Si(100)-(2×1) with coadsorbed OH and H (one pair per dimer, all OH along one edge of the dimer row), band of the Mo-O stretch of O bonded to Mo (one mode per cell) at the reacting site after the step O-H* + O-MoO2Cl* → (O)2MoO2* + HCl (earlier: MoO2Cl2 binds at O-H and loses Cl as HCl), 1.2 nm² supercell by PBEsol (remark: not checked against measurements; the product may have lower forms) → infrared intensity (per cell, field normal to the surface) 90 km/mol
alpha-cristobalite SiO2 (101) surface carrying 4.9 × 10¹⁴ single silanols/cm², band of the O-H stretch of hydrogen-bonded OH bonded to Si (one mode per cell) at the reacting site after the step B-O-H* + Hf(NMe2)4 → B-O-Hf(NMe2)3* + HNMe2 (earlier: BCl3 binds at O-H and loses Cl as HCl, then H2O replaces the grafted group's Cl with OH, releasing HCl (twice)), 1.6 nm² supercell by r2SCAN+rVV10 (remark: not checked against measurements; the product may have lower forms) → infrared intensity (per cell, field normal to the surface) 150 km/mol
amorphous InGaZnO4 with 6.9 OH per nm², band of the rock of CH3 bonded to Sn (the lower in wavenumber of 2 such; 2 modes per cell) at the reacting site after the step O-SnMe3* + H2O → O-SnMe2(OH)* + CH4 (earlier: SnMe4 binds at O-H and loses Me as CH4), 1.2 nm² cell by rev-vdW-DF2 (remark: not checked against measurements; one small patch, and a learned potential made the glass; the product may have lower forms) → infrared intensity (per cell, field normal to the surface) 5.6 km/mol
aminated monoclinic HfO2(001) with 3.8 bridging NH2 and 3.8 bridging OH per nm², band of the O-H stretch of hydrogen-bonded OH bonded to two Hf (the lower in wavenumber of 2 such; one mode per cell) at the reacting site after the step N-H* + HfCl4 → N-HfCl3* + HCl, 1.1 nm² supercell by r2SCAN+rVV10 (remark: not checked against measurements; the product may have lower forms) → infrared intensity (per cell, field normal to the surface) 1.6 km/mol